## KAuCl2 (space group R-3m)
r2SCAN+rVV10 results
volume: 26.0 Å³ per atom

## rhombohedral Zr2CSe (space group R3m)
r2SCAN results
volume: 16.5 Å³ per atom

## AgVAsO6 (space group C2/c)
r2SCAN results
volume: 11.2 Å³ per atom

## BaNi3As2 (space group C2/m)
r2SCAN results
volume: 18.0 Å³ per atom